single Rh adatom on the Rh_0.75Sb_0.25 surface alloy on Rh(111) (alloyed in the top layer only)
functional: transition-state theory on PBEsol
remark: not checked against measurements; the added element's arrangement is assumed; only a scale, as the barrier is under 3 kT
single-path hopping rate in the most favorable direction at 400 °C: 1e+11 s⁻¹

scandium trialuminide [Pm-3m, No. 221], interstitial P (P_i) diffusion
functional: r2SCAN
remark: not checked against measurements
migration barrier for 3D diffusion without ZPE correction: 1.87 eV
migration energy for three-dimensional diffusion including zero-point energy: 1.87 eV

a-Al2O3 with a surface OH coverage of 7.2 per nm², MoCl5 adsorbed on a full inhibitor layer of HCOOH (bound by HCOOH + OH* → CHO2* + H2O; 4.5 per nm²), less one molecule per cell,, surface cell area 1.11 nm²
functional: transition-state theory on r²SCAN+rVV10
remark: not checked against measurements; one patch of a glass that a learned potential made; the slab has a lower form; with estimated vibrations
Arrhenius Ea for molecular desorption at 400 °C: 1.51 eV
log₁₀ of the Arrhenius prefactor for desorption of the intact molecule, in s⁻¹, at 400 °C: 17.5
log10 of the rate coefficient for molecular desorption in s⁻¹ at 250 °C: 2.9
log10 of the rate coefficient for molecular desorption in s⁻¹ at 400 °C: 6.2
log10 of the rate coefficient for molecular desorption in s⁻¹ at 550 °C: 8.3

reaction MoH(Cp)* → MoH* + (Cp)* on Si-terminated Mo3Si(110)
functional: RPBE//rev-vdW-DF2
remark: this method puts whole depositions too far uphill
reaction energy with each species adsorbed separately: 2.03 eV

isolated neutral Na–Ti atom pair, lowest state found, impact parameter b = 0, vs. Ecm
functional: scalar-relativistic MP2
remark: not checked against measurements; less sure, as one determinant describes the pair poorly
apsis of the collision at 1 eV: 2.212 Å
apsis of the collision at 3 eV: 1.811 Å

N on O's site in amorphous In-Ga oxide (In:Ga = 1:1), at an O site originally bonded to Ga at 1.88 Å, Ga at 1.93 Å, In at 2.17 Å
functional: HSE06
remark: a learned potential made the glass; not checked against measurements, and a related check on crystals missed; a single hole may be bound too weakly; one site in one model
effective correlation energy U_eff: -0.47 eV

the reaction MoOCl4* + Si* → MoOCl3* + SiCl* on Si-terminated tetragonal MoSi2(112) precovered with 16.9 Si per nm², 1.24 nm² cell
functional: harmonic transition-state theory on r²SCAN+rVV10//rev-vdW-DF2
remark: the same calculation in rev-vdW-DF2 missed its lab check on clean surfaces' barriers; the surface itself rearranges; the layer rearranges into a lower form than its reference; the layer has a lower arrangement that the search missed; the barrier may be too high, as the path starts above the reactants' lowest state; the barrier may be too low, as DFT didn't follow the whole path; DFT didn't follow the whole path; may be too fast, as any rise to the separated fragments isn't counted
log10 of the forward rate coefficient in s⁻¹ per surface site at 200 °C, for unit coverages of the reactants: -0.1
log10 of the forward rate coefficient in s⁻¹ per surface site at 300 °C, for unit coverages of the reactants: 2.2
log10 of the forward rate coefficient in s⁻¹ per surface site at 400 °C, for unit coverages of the reactants: 3.7

Si(111), with one H on each top Si atom, band of the antisymmetric C-H stretch of CH3 bonded to N (6 modes per cell) at the reacting site after the step Si-H* + Hf(NEtMe)4 → Si-Hf(NEtMe)3* + HNEtMe, 1.2 nm² cell
functional: r²SCAN+rVV10
remark: not checked against measurements; this method's intensities are noisy on Si and Ge, and weak ones by twofold or more; the product may have lower forms
out-of-plane IR intensity per cell: 43 km/mol

amorphous Al2O3 between TaN(001) electrodes with 4.8 more O per nm², Ta atom (bonded to 1 O at 2.04 Å and 5 N at 2.22 to 2.28 Å; in the electrode's outer plane) in a stack
functional: r²SCAN ΔSCF
remark: atoms' shifts narrowly missed their lab check; one small model of the interface; the stack has a lower, rebuilt form
shift in Ta 4f core-electron binding energy (CEBE) on going from TaF5 gas (vacuum-level zero) to the solid (Fermi-level zero): -11.81 eV
XPS binding-energy shift of Ta 4f referenced to the average line in the electrode's interior: -0.07 eV

alpha-gallia, Ga-site B, neutral, B relaxed off-center, defect concentration 1 × 10²⁰ cm⁻³, directionally averaged
functional: HSE06 (partly with r²SCAN force constants) + T-matrix and Boltzmann transport
remark: the same calculation in r2SCAN missed its lab check; the change in the bonds probably reaches beyond the atoms calculated
κL (300 K, boundary MFP 20 nm): 5.00 W/(m·K)
κL (300 K, boundary MFP 100 nm): 7.27 W/(m·K)
κL (300 K, boundary MFP 1000 nm): 10.4 W/(m·K)

clean GaAs(001)-c(4×4)β, strained by −3.0% in its plane, reaction 2 As (top layer) → As2(g) + a dimer vacancy (desorption of a group V dimer) at the two atoms of one dimer (bare As and bare As), the block's central dimer, A_cell = 1.20 nm²
functional: rev-vdW-DF2//r²SCAN+rVV10
remark: not checked against measurements; for the first to leave a perfect terrace
energy of reaction to the separated products: 4.45 eV

MoS2 (4 layers, AbA BcB CaC BcB from bottom to top), stacking listed bottom to top, anions in uppercase
functional: rev-vdW-DF2
remark: not checked against measurements
E_VBM − E_vac (top side): -5.520 eV
CB edge position vs. top vacuum level: -4.540 eV

wurtzite GaN containing 25 at.% scandium relative to total cations, (0001) epitaxial film, -1% biaxial strain, alloy modeled by one Ga36Sc12N48 SQS
functional: PBEsol
remark: not checked against measurements
lattice parameter a: 3.236 Å
lattice parameter c: 5.243 Å

reaction Ir(MeCp)* + O* → Ir(cyclo[C(CH2)CHCHCHCH])* + OH* on Ir(111)
functional: optB88-vdW//rev-vdW-DF2
remark: the same calculation in rev-vdW-DF2 missed its lab check; the barrier may be too low, as DFT didn't follow the whole path
activation barrier from reactants adsorbed at infinite separation: 1.29 eV

a 4-atom Cu cluster on α-cristobalite SiO2(101) with 4.9 Cl per nm², unreacted with the surface
functional: PBEsol
remark: the same calculation in r2SCAN+rVV10 missed its lab check; rests on an intact structure that is metastable against reacting with the surface; the flat form isn't level
energy of the heaped or upright form less the flat-lying form: 0.23 eV

ZrO2 (polar orthorhombic Pca2₁) doped with Sr on 3.12% of the cation sublattice and charge-balanced by vacancies on 1.56% of O sites, (001) film with εxx = εyy = +1% in the film plane, one Zr31SrO63 SQS supercell, all polar units switched together via the tetragonal phase
functional: r²SCAN+rVV10
remark: not checked against measurements; the tetragonal structure is distorted
ΔEsw (switching barrier): 36.5 meV per formula unit
E_reversed − E_initial (dopants fixed in place): 22.3 meV per formula unit
half the switched polarization along c: 44.8 μC/cm²

the reaction CCHCC* → CHC* + C2* on Co(0001)
functional: r²SCAN+rVV10//rev-vdW-DF2
remark: not checked against measurements; its magnetic state may differ from rev-vdW-DF2's
reaction energy with each species adsorbed separately: 0.07 eV

the gas-phase dissociative ionization e⁻ + MoOS2 → MoS2 + O⁺ + 2 e⁻
functional: ωB97M-V//ωB97X-D3(BJ)
remark: not checked against measurements
thermodynamic threshold energy at 0 K: 19.44 eV

SiCl* → Cl* + Si* on W(110)
functional: r²SCAN+rVV10//rev-vdW-DF2
remark: not checked against measurements
reaction energy with each species adsorbed separately: -0.77 eV

clean TiN(100), bis(ethylcyclopentadienyl)ruthenium adsorbed on a full inhibitor layer of aniline (bound by aniline → C6H6N* + ½ H2; 4.5 per nm²), lateral cell area 1.78 nm², under 10 Pa of gas
functional: transition-state theory on r²SCAN+rVV10
remark: not checked against measurements; with estimated vibrations
log10 θ_mol,eq (fractional, non-reactive) at 250 °C: -9.5

gas-phase dissociative electron attachment e⁻ + nBuOH → CH3CH2CH2CH2O + H⁻, parent molecule: 1-butanol
functional: PBE0-D3(BJ)//ωB97X-D3(BJ)
remark: not checked against measurements
thermodynamic threshold energy at 0 K: 3.58 eV

decomposition of surface-bound cyclo[CH(SiI2)CHCHCHCH] to surface cyclopentadienyl and surface SiI2 on NiSi2(111) terminated by Si
functional: harmonic transition-state theory on RPBE//rev-vdW-DF2
remark: a reactant or product has no intact minimum
log10 k_fwd (s⁻¹) at 200 °C: -1.7
log10 k_fwd (s⁻¹) at 300 °C: 0.9
log10 k_fwd (s⁻¹) at 400 °C: 2.8

a free-standing (001) film of 2 cation layers cut from anatase (I41/amd) TiO2, bare
functional: r²SCAN on r²SCAN+rVV10 geometries
remark: not checked against measurements
surface energy (mean of both faces): 1.14 J m-2
magnitude of the vacuum-level step across the film: 0.00 eV

AlN(0001), with three F for every four top Al atoms, surface Al atom (bonded to 3 N, and to Cl of the adsorbate; 1.7 Å below the adsorbate-free surface's top heavy atom) beside reacted HCl (split into Cl (on Al) and H (on F)), coverage 1.00 per nm²
functional: r²SCAN on r²SCAN+rVV10 geometries
remark: the slab has an unscreened polarization field; other products may be lower
Al Bader charge (ground state): 2.40 e
final-state partial charge on Al from Bader analysis, including the charge of the core hole: 2.64 e

bare Mo(110), reaction Mo(PhEt)2 → Mo(PhEt)* + PhEt* (Mo(PhEt)2 = bis(ethylbenzene)molybdenum) at a full inhibitor layer of ethanol (bound by EtOH → C2H5O* + ½ H2; 5.9 per nm²), 1.54 nm² cell
functional: r²SCAN+rVV10
remark: not checked against measurements; the inhibitors move aside, over an unknown barrier
reaction energy from the separated reactants to the adsorbed products: -0.09 eV

the reaction 3 Ir(EtCp)(cod)(g) + 5 SiH3N(CH3)2(g) → Ir3Si5(s) + 3 cyclo[C(CHCH3)CHCHCHCH](g) + 3 CHCCCH(g) + 17/2 C2H2(g) + 5 HCN(g) + 28 H2(g), cod: 1,5-cyclooctadiene
functional: CCSD(T) with measured sublimation enthalpies and rev-vdW-DF2's formation energy of the solid
reaction enthalpy ΔH at T = 298 K: 39.54 eV

regular O atom near the interface of amorphous Al2O3 on ZnO(11-20), 3.5 Å into the amorphous Al2O3 from interface 2, total charge +1, reaction: O-H → H on another O, sought towards the channel's middle
functional: HISS + transition-state theory with a kT/h prefactor
remark: one path at one site in one model; the bonds that change differ from those named; not checked against measurements
order of magnitude, log10(k/s⁻¹), of the forward rate with zero-point vibrational energy correction at 125 °C: 9.7
order of magnitude, log10(k/s⁻¹), of the forward rate with zero-point vibrational energy correction at 400 °C: 11.2
log10 of the reverse-reaction rate per second with zero-point vibrational energy correction, 125 °C: -1.0
log10 of the reverse-reaction rate per second with zero-point vibrational energy correction, 400 °C: 4.9

gas-phase dissociative electron attachment e⁻ + HfF3(NMe2) → HfF2(NMe2) + F⁻
functional: ωB97M-V//ωB97X-D3(BJ)
remark: not checked against measurements
thermodynamic threshold energy at 0 K: 3.57 eV

amorphous oxide with a metal composition of In:Ga:Zn = 4:2:3, Ga atom (bonded to 5 O; 3.74 Å from the defect) at an O vacancy holding one H (charge -1; as H on metal; the missing O was bonded to 3 In and 1 Zn; nearest metals In at 2.2 Å, In at 2.2 Å, Zn at 2.3 Å, In at 2.3 Å and Ga at 3.2 Å)
functional: LAK on r²SCAN geometries
remark: such values missed their lab check; a learned potential made the glass; it may ionize in a larger cell; metals trap two of the electrons, and in HSE06 such forms are almost never as stable as charge +1
⁷¹Ga C_Q: -8.0 MHz

Sr-doped layered hexagonal ZnO (8.33% of cation sites, layers held flat), fully relaxed, single Zn44Sr4O48 SQS
functional: PBEsol
remark: not checked against measurements
relative energy with respect to the wurtzite phase: 125.6 meV per formula unit

MoO⁻ formation by electron attachment to gas-phase Mo(O)H with loss of a neutral hydrogen atom
functional: ωB97M-V//ωB97X-D3(BJ)
remark: not checked against measurements; a ground state's spin is unsure
thermodynamic threshold energy at 0 K: 1.82 eV

organosilicate glass (SiCOH) with one methyl group to each Si (modelled as Si22C22O33H66), one HF molecule, at one cell's lowest site, centred 1.72 Å from the nearest atom of the undisturbed glass, closest contact H to O 1.62 Å
functional: rev-vdW-DF2 on r²SCAN+rVV10 geometries
remark: not checked against measurements; the glass is a bond-switching model
gas insertion energy E_ins (w.r.t. the free gas, negative for binding): -0.46 eV